DFT results

[PBEsol+D3(BJ)] wurtzite ZnS (space group P63mc), nitrogen dopant on a sulfur site (N_S), 1 out of 18 (remark: doubtful: it includes the strain energy of another functional's geometry): substitution energy = 2.64 eV